Rb3HfAsS2 in Cm by PBE -> total magnetic moment per atom 0.0 μB per atom